Computed values

antipolar o-ZrO₂ (Pbca) with 6.25% Sc cation substitution compensated by 1.56% vacancies on the O sublattice (clamped to the polar phase's (111) plane at -2% biaxial strain, in its own lowest orientation, one quasi-random Zr30Sc2O63 cell) was studied in r2SCAN+rVV10, where its mean Bader charge on Sc atoms equals 2.11 e, its mean Bader charge on Zr atoms equals 2.68 e and its mean Bader charge on O atoms equals -1.34 e.